Calculated properties

According to r²SCAN ΔSCF on r²SCAN+rVV10 geometries, a C atom (in C6H8N, which has no bond to the surface; bonded to 2 C and N) of reacted aniline (turned into C6H8N (with H from the slab, with no bond to the surface)) on GaN(0001), with OH on three in four of the top Ga atoms and H2O on the rest (coverage 0.95 per nm²) (remark: not checked against measurements; the slab has an unscreened polarization field; the surface is metastable, as it has a lower form; other products may be lower) has a core-level C 1s binding-energy shift (relative to C bonded to N and 2 C in gaseous aniline) of -0.08 eV, an initial-state part of the C 1s shift (relative to C bonded to N and 2 C in gaseous aniline) of 0.98 eV and a final-state (screening) part of the C 1s shift (relative to C bonded to N and 2 C in gaseous aniline) of -1.06 eV.
At the r²SCAN ΔSCF on r²SCAN+rVV10 geometries level, a C atom (in C8H20HfN2; bonded to 2 H, N and C; C-N 1.47 Å, C-C 1.53 Å; one of 3 alike) of the adsorbed product of the step O-Hf(NEt2)3* + H → O-Hf(NEt2)2* + HNEt2 (earlier: Hf(NEt2)4 binds at O-H and loses NEt2 as HNEt2) on hydroxylated α-cristobalite SiO₂(101) (single silanols, 4.9 OH/nm²) (adsorbate coverage of 0.61 per nm²) (remark: not checked against measurements; the product may have lower forms) shows a core-level C 1s binding-energy shift (relative to C bonded to 2 H, N and C in gaseous Hf(NEt2)4, a mean over 8 such atoms) of -0.18 eV, an initial-state part of the C 1s shift (relative to C bonded to 2 H, N and C in gaseous Hf(NEt2)4, a mean over 8 such atoms) of 0.31 eV and a final-state (screening) part of the C 1s shift (relative to C bonded to 2 H, N and C in gaseous Hf(NEt2)4, a mean over 8 such atoms) of -0.49 eV.
According to PBEsol ΔSCF on r²SCAN+rVV10 geometries, a C atom (bonded to O and Co, and to 3 Mo of the surface; one of 4 alike) of intact adsorbed dicobalt hexacarbonyl tert-butylacetylene on pristine Mo(110) (adsorbate coverage of 0.65 per nm²) (remark: not checked against measurements; partly dissociated, with a bond stretched by over 18%) has a core-level C 1s binding-energy shift (relative to C bonded to O and Co in gaseous CCTBA, a mean over 6 such atoms, after adding the adsorbate-free surface's work function) of -3.62 eV.
At the HSE06 ΔSCF on r²SCAN+rVV10 geometries level, a C atom (bonded to 3 H and O) of intact adsorbed MeOH on pristine β-Si₃N₄(101̄0) (adsorbate coverage of 0.76 per nm²) (remark: not checked against measurements; less sure, as electrons probably drifted into a level that the hole pulls down) shows a core-level C 1s binding-energy shift (relative to C bonded to 3 H and O in gaseous MeOH) of 1.53 eV.
At the r²SCAN ΔSCF on r²SCAN+rVV10 geometries level, a C atom (bonded to 2 H, O and C) of intact adsorbed EtOH on pristine β-Ga₂O₃(010) (adsorbate coverage of 0.73 per nm²) (remark: not checked against measurements; the surface is metastable, as it has a lower form) shows a core-level C 1s binding-energy shift (relative to C bonded to 2 H, O and C in gaseous EtOH) of 0.29 eV, an initial-state part of the C 1s shift (relative to C bonded to 2 H, O and C in gaseous EtOH) of 1.55 eV and a final-state (screening) part of the C 1s shift (relative to C bonded to 2 H, O and C in gaseous EtOH) of -1.26 eV.
At the PBEsol ΔSCF on r²SCAN+rVV10 geometries level, a C atom (in C9H17N2Zr; bonded to 3 H and N; C-N 1.47 Å) of the adsorbed product of the step O-H* + ZrCp(NMe2)3 → O-Zr(C5H5)(NMe2)2* + HNMe2 on amorphous HfO₂ surface with OH at an areal density of 6.7 nm⁻² (adsorbate coverage of 0.84 per nm²) (remark: not checked against measurements; one small patch, and a learned potential made the glass; the product may have lower forms) shows a core-level C 1s binding-energy shift (relative to C bonded to 3 H and N in gaseous ZrCp(NMe2)3) of -0.82 eV.
At the CCSD(T) with a fixed core hole on r²SCAN+rVV10 geometries level, a C atom (bonded to 2 H and C; one of 2 alike) of gaseous ethylene (C2H4) (isolated gas-phase molecule) shows a core-level C 1s binding-energy shift (relative to C bonded to 4 H in gaseous CH4) of 0.00 eV.
According to PBEsol ΔSCF on r²SCAN+rVV10 geometries, a C atom (in C6H18N3Ti; bonded to 3 H and N; C-N 1.46 Å) of the adsorbed product of the step Ti(NMe2)4 → Ti(NMe2)3* + NMe2* on bare AlN(10-10) (coverage 1.08 per nm²) (remark: not checked against measurements; the product may have lower forms) has a core-level C 1s binding-energy shift (relative to C bonded to 3 H and N in gaseous Ti(NMe2)4, a mean over 8 such atoms) of -0.56 eV.
According to PBEsol ΔSCF on r²SCAN+rVV10 geometries, a C atom (in C12H13Ru; bonded to 2 C and Ru, and to Ru of the surface) of reacted (benzene)(1,3-cyclohexadiene)ruthenium (split into C12H13Ru (on Al and Ru) and H (on Ru)) on bare (110) face of RuAl (adsorbate coverage of 1.00 per nm²) (remark: not checked against measurements; other products may be lower) has a core-level C 1s binding-energy shift (relative to C bonded to H, 2 C and Ru in gaseous Ru(C6H6)(chd), C-C 1.42 to 1.43 Å, C-Ru 2.13 Å, after adding the adsorbate-free surface's work function) of -0.68 eV.
At the r²SCAN ΔSCF on r²SCAN+rVV10 geometries level, a C atom (bonded to 3 H and C; one of 6 alike) of intact adsorbed Mo(NtBu)2(NMe2)2 on amorphous Al₂O₃ surface with OH at an areal density of 7.2 nm⁻² (adsorbate coverage of 0.45 per nm²) (remark: not checked against measurements; one small patch, and a learned potential made the glass; the surface is metastable, as it has a lower form; at best metastable, as a reacted form is lower; a bond of the surface opens) shows a core-level C 1s binding-energy shift (relative to C bonded to 3 H and C in gaseous Mo(NtBu)2(NMe2)2) of 0.34 eV, an initial-state part of the C 1s shift (relative to C bonded to 3 H and C in gaseous Mo(NtBu)2(NMe2)2) of 0.85 eV and a final-state (screening) part of the C 1s shift (relative to C bonded to 3 H and C in gaseous Mo(NtBu)2(NMe2)2) of -0.51 eV.
According to HSE06 ΔSCF on r²SCAN+rVV10 geometries, a C atom (bonded to H, O and C) of intact adsorbed MeCHO on hydroxylated anatase TiO₂ (001) facet with 4.7 singly coordinated OH groups per nm² (adsorbate coverage of 0.78 per nm²) (remark: not checked against measurements; the real surface's full reconstruction is left out; at best metastable, as a reacted form is lower; less sure, as electrons probably drifted into a level that the hole pulls down) has a core-level C 1s binding-energy shift (relative to C bonded to H, O and C in gaseous MeCHO) of -0.43 eV.
According to r²SCAN ΔSCF on r²SCAN+rVV10 geometries, a C atom (in C2H5; bonded to 3 H and C) of reacted AlEt3 (split into C4H10AlF (with F from the slab, on F) and C2H5 (on Si)) on F/Si(100)-(2×1) (1 ML, one F per dimer atom) (adsorbate coverage of 0.85 per nm²) (remark: not checked against measurements; other products may be lower) has a core-level C 1s binding-energy shift (relative to C bonded to 3 H and C in gaseous AlEt3) of 0.00 eV, an initial-state part of the C 1s shift (relative to C bonded to 3 H and C in gaseous AlEt3) of 1.48 eV and a final-state (screening) part of the C 1s shift (relative to C bonded to 3 H and C in gaseous AlEt3) of -1.48 eV.
At the all-electron r²SCAN ΔSCF on r²SCAN+rVV10 geometries level, a C atom (bonded to H and 2 C; one of 2 alike) of gaseous pyrrole (isolated gas-phase molecule) shows a core-level C 1s binding-energy shift (relative to C bonded to 4 H in gaseous CH4) of -0.98 eV.
At the RPBE ΔSCF on r²SCAN+rVV10 geometries level, a C atom (bonded to H and 2 C, and to 3 W of the surface; one of 2 alike) of intact adsorbed MgCp2 on pristine W(110) (adsorbate coverage of 0.88 per nm²) (remark: not checked against measurements; partly dissociated, with a bond stretched by over 18%) shows a core-level C 1s binding-energy shift (relative to C bonded to H, 2 C and Mg in gaseous MgCp2, after adding the adsorbate-free surface's work function) of -0.47 eV.
At the RPBE ΔSCF on r²SCAN+rVV10 geometries level, a C atom (in C10H10Co2O4; bonded to O and Co, and to 3 Rh of the surface) of reacted dicobalt hexacarbonyl tert-butylacetylene (split into C10H10Co2O4 (on Rh) and 2 × CO (on Rh)) on pristine Rh(111) (adsorbate coverage of 1.01 per nm²) (remark: not checked against measurements; other products may be lower) shows a core-level C 1s binding-energy shift (relative to C bonded to O and Co in gaseous CCTBA, a mean over 6 such atoms, after adding the adsorbate-free surface's work function) of -2.47 eV.
According to PBEsol ΔSCF on r²SCAN+rVV10 geometries, a C atom (bonded to 2 H, N and C; one of 8 alike) of intact adsorbed Hf(NEt2)4 on bare Ru(0001) (coverage 0.63 per nm²) (remark: not checked against measurements) has a core-level C 1s binding-energy shift (relative to C bonded to 2 H, N and C in gaseous Hf(NEt2)4, a mean over 8 such atoms, after adding the adsorbate-free surface's work function) of -0.02 eV.
At the HSE06 ΔSCF on r²SCAN+rVV10 geometries level, a C atom (in C3H7O; bonded to 3 H and C; one of 2 alike) of the adsorbed product of the step Ti(OiPr)4 → Ti(OiPr)3* + OiPr* on bare wurtzite ZnO(101̄0) surface (adsorbate coverage of 0.75 per nm²) (remark: not checked against measurements; the product may have lower forms) shows a core-level C 1s binding-energy shift (relative to C bonded to 3 H and C in gaseous Ti(OiPr)4) of -0.33 eV.
At the HSE06 ΔSCF on r²SCAN geometries level, a substitutional Pt impurity (PtC) in diamond (C) (charge +2, atom: C with 3 C at 1.50 to 1.51 Å and 1 Pt at 1.85 Å, 1.9 Å from the defect) (remark: such values missed their lab check; one k-point can split like atoms by about 0.3 eV) shows a core-level C 1s binding-energy shift (relative to the perfect crystal) of 1.89 eV.
According to HSE06 ΔSCF on r²SCAN+rVV10 geometries, a C atom (in C2H5S; bonded to 3 H and C) of reacted EtSH (split into C2H5S (on La) and H (on O)) on bare hexagonal La2O3(0001) (coverage 0.83 per nm²) (remark: not checked against measurements; other products may be lower; a little less sure, as it converged slowly) has a core-level C 1s binding-energy shift (relative to C bonded to 3 H and C in gaseous EtSH) of -1.40 eV.
At the PBEsol ΔSCF on r²SCAN+rVV10 geometries level, a C atom (in C3H9Si; bonded to 3 H and Si; one of 3 alike) of reacted SiMe3Cl (split into C3H9Si (on O) and Cl (on Zr)) on hydroxylated (001) surface of monoclinic ZrO₂ with 7.5 bridging OH groups per nm² (adsorbate coverage of 0.93 per nm²) (remark: not checked against measurements; other products may be lower) shows a core-level C 1s binding-energy shift (relative to C bonded to 3 H and Si in gaseous SiMe3Cl) of -1.42 eV.
According to r²SCAN ΔSCF on r²SCAN+rVV10 geometries, a C atom (in C5H12AlO; bonded to H, O and 2 C) of reacted AlMe2(OiPr) (split into C5H12AlO (on Ta) and H (on Ta)) on pristine Ta(110) (adsorbate coverage of 0.81 per nm²) (remark: not checked against measurements; other products may be lower) has a core-level C 1s binding-energy shift (relative to C bonded to H, O and 2 C in gaseous AlMe2(OiPr), after adding the adsorbate-free surface's work function) of -0.29 eV, an initial-state part of the C 1s shift (relative to C bonded to H, O and 2 C in gaseous AlMe2(OiPr), after adding the adsorbate-free surface's work function) of 2.07 eV and a final-state (screening) part of the C 1s shift (relative to C bonded to H, O and 2 C in gaseous AlMe2(OiPr), after adding the adsorbate-free surface's work function) of -2.36 eV.
According to r²SCAN ΔSCF on r²SCAN+rVV10 geometries, a C atom (in C4H10AlO; bonded to 3 H and Al) of the adsorbed product of the step O-H* + AlMe2(OiPr) → O-AlMe(OiPr)* + CH4 on OH/H-terminated Ge(100)-(2×1) (one of each per dimer, all OH on the same side of the dimer row) (adsorbate coverage of 0.78 per nm²) (remark: not checked against measurements; the product may have lower forms) has a core-level C 1s binding-energy shift (relative to C bonded to 3 H and Al in gaseous AlMe2(OiPr)) of -1.49 eV, an initial-state part of the C 1s shift (relative to C bonded to 3 H and Al in gaseous AlMe2(OiPr)) of -0.32 eV and a final-state (screening) part of the C 1s shift (relative to C bonded to 3 H and Al in gaseous AlMe2(OiPr)) of -1.17 eV.
At the r²SCAN ΔSCF on r²SCAN+rVV10 geometries level, a C atom (bonded to 3 H and N; C-N 1.35 Å; one of 2 alike) of intact adsorbed ZrCp(NMe2)3 on 0.25 ML O(fcc)/Ir(111)-(2×2) (adsorbate coverage of 0.98 per nm²) (remark: not checked against measurements) shows a core-level C 1s binding-energy shift (relative to C bonded to 3 H and N in gaseous ZrCp(NMe2)3, after adding the adsorbate-free surface's work function) of -0.37 eV.
According to RPBE ΔSCF on r²SCAN+rVV10 geometries, a C atom (in C2H6N; bonded to 3 H and N; one of 2 alike) of the adsorbed product of the step Sn(NMe2)4 → Sn(NMe2)3* + NMe2* on bare (100) face of TiN (adsorbate coverage of 0.86 per nm²) (remark: not checked against measurements; the product may have lower forms; the hole is probably overscreened in this small cell) has a core-level C 1s binding-energy shift (relative to C bonded to 3 H and N in gaseous Sn(NMe2)4, after adding the adsorbate-free surface's work function) of -2.16 eV.
According to HSE06 ΔSCF on r²SCAN geometries, Ge on Si's site next to interstitial F in 4H-SiC in P63mc (4H polytype, charge -1, on the Si site with 4 C at 1.88 to 1.89 Å, atom: C with 3 Si at 1.83 to 1.93 Å, 1 Ge at 1.98 Å and 1 F at 2.27 Å, 2.0 Å from the defect) (remark: such values missed their lab check) has a core-level C 1s binding-energy shift (relative to the same site in the perfect crystal) of -0.55 eV and a core-level C 1s binding-energy shift (relative to the mean over C's sites in the perfect crystal) of -0.58 eV.
According to RPBE ΔSCF on r²SCAN+rVV10 geometries, a C atom (in C5H7CuO2; bonded to O and 2 C; one of 2 alike) of the adsorbed product of the step Cu(acac)2 → Cu(acac)* + acac* on pristine Al(111) (adsorbate coverage of 0.91 per nm²) (remark: not checked against measurements; the product may have lower forms; a charge-transfer final state, so the main line may lie higher) has a core-level C 1s binding-energy shift (relative to C bonded to 4 H in gaseous CH4, after adding the adsorbate-free surface's work function) of -1.01 eV.
According to PBEsol ΔSCF on r²SCAN+rVV10 geometries, a C atom (bonded to H, N and 2 C; one of 2 alike) of intact adsorbed (di-sec-butylamino)silane on bare Cu(111) (coverage 1.14 per nm²) (remark: not checked against measurements; the hole is probably overscreened in this small cell) has a core-level C 1s binding-energy shift (relative to C bonded to H, N and 2 C in gaseous SiH3(NsBu2), after adding the adsorbate-free surface's work function) of -0.66 eV.